1. H_i defect in amorphous Sn-Zn oxide, cation ratio Sn:Zn = 1:1, structure 1, 155 atoms per cell: DD-PBE0 + transition-state theory with r2SCAN prefactors (remark: a learned potential made the glass; the activation energy is too high, to judge by measurements on In-Ga-Zn oxides) activation energy of the defect's diffusivity (charge +1, 100 to 400 °C) 1.43 eV, log10 of the diffusivity's Arrhenius prefactor in cm²/s (charge +1, 100 to 400 °C) -0.9
2. H_i defect in amorphous In-W oxide, cation ratio In:W = 5:1, structure 5, 165 atoms per cell: HSE06 + transition-state theory with r2SCAN prefactors (remark: a learned potential made the glass; the activation energy is too high, to judge by measurements on In-Ga-Zn oxides) activation energy of the defect's diffusivity (charge +1, 100 to 400 °C) 1.02 eV, log10 of the diffusivity's Arrhenius prefactor in cm²/s (charge +1, 100 to 400 °C) -1.7
3. V_O in amorphous In-Ga-Zn-O (In:Ga:Zn = 3:1:1 at. ratio), structure 4, 168 atoms per cell: HISS + transition-state theory with r2SCAN prefactors (remark: a learned potential made the glass; not checked against measurements) activation energy of the defect's diffusivity (charge +2, 100 to 400 °C) 1.48 eV, log10 of the diffusivity's Arrhenius prefactor in cm²/s (charge +2, 100 to 400 °C) 0.2
4. V_O defect in amorphous In2O3, structure 2, 180 atoms per cell: HISS + transition-state theory with r2SCAN prefactors (remark: a learned potential made the glass; not checked against measurements; corrected for the glass's own relaxation) activation energy of the defect's diffusivity (charge +2, 100 to 400 °C) 1.53 eV, log10 of the diffusivity's Arrhenius prefactor in cm²/s (charge +2, 100 to 400 °C) -0.4
5. H_i defect in amorphous In-Si oxide, cation ratio In:Si = 14:1, structure 3, 152 atoms per cell: HSE06 + transition-state theory with r2SCAN prefactors (remark: a learned potential made the glass; the activation energy is too high, to judge by measurements on In-Ga-Zn oxides) activation energy of the defect's diffusivity (charge +1, 100 to 400 °C) 1.27 eV, log10 of the diffusivity's Arrhenius prefactor in cm²/s (charge +1, 100 to 400 °C) -1.2